Simulation summary

diffusion of the Sc vacancy along the Σ5 (210)[001] symmetric tilt grain boundary in L12 Al3Sc | RPBE (remark: not checked against measurements) | segregation energy relative to the same defect in bulk Al3Sc (negative = favourable) -0.25 eV